Calculations on a hexagonal BeO(11-20)/cubic Ag2O(110) stack with r2SCAN+rVV10 with HSE06 band edges yield a valence-band offset (BeO minus Ag2O) of -2.70 eV and a conduction-band offset (BeO minus Ag2O) of 5.87 eV.
Calculations on the interface between RhO2 and β-Ga2O3(001) with r2SCAN yield an interfacial energy σ of 1.87 J/m2.